Calculated properties

compound & symmetry & theory & bulk modulus [GPa] \\
\hline
ordered Mg0.5Hg0.5SnSe2 & P2/m, no. 10 & PET-OMAD-S (machine-learned potential) & 58 \\
ordered Hf0.5Ti0.5C & P4/mmm, no. 123 & GGA-PBEsol & 255 \\
Ba2CaTe3 & P-3m1 & GGA-PBEsol & 35 \\
Ni3PdIn8 & Pm-3m & GGA-PBEsol & 93 \\